Calculated properties

At the r²SCAN level, Fe<sub>3</sub>NbNi<sub>12</sub> (Im-3m) shows a maximum magnetic moment on an individual atom of 3.28 Bohr magnetons, a magnetization of 1.01 T, a spin polarization ratio at the Fermi energy (absolute value) of 63 % and an energy by which FM order is favored over the best competing order of 34 meV per magnetic atom. According to r²SCAN, GaInN<sub>2</sub> (Pmc2<sub>1</sub>) has a heat of formation of -0.34 eV atom⁻¹.